HSE06 gives Se_O in sapphire (Al₂O₃) (charge +1, spin 1/2, about C2 symmetry, nucleus: O with 4 Al at 1.87 to 2.01 Å, 2.68 Å from the atom with the most spin, mean of 2 alike) (remark: this charge is never the stable one) an isotropic ¹⁷O HFCC of -11.4 MHz, a ¹⁷O anisotropic HFCC A_aniso (A∥ = A_iso + 2A_aniso) of -7.41 MHz, an e²qQ/h for ¹⁷O of 2.80 MHz, an electric field gradient asymmetry parameter of 0.20, a spin density integrated over the atom's Voronoi cell of 0.043 electrons and a spin-up minus spin-down s occupation in the atom's PAW sphere of 0.002 electrons.
r2SCAN on HSE06 geometries predicts that Si on Hf's site next to interstitial H in HfZrO4 (space group Pc) (polar orthorhombic phase, Hf and Zr in alternate (001) planes, charge 0, spin 1/2, about C1 symmetry, nucleus: O with 1 H at 1.00 Å, 2 Zr at 2.17 to 2.29 Å and 1 Hf at 2.22 Å, 2.81 Å from the atom with the most spin) (remark: this charge is never the stable one; in a test radical the isotropic part was over 25% off the all-electron value) has an isotropic ¹⁷O HFCC of -67.6 MHz and a ¹⁷O anisotropic HFCC A_aniso (A∥ = A_iso + 2A_aniso) of -15.4 MHz.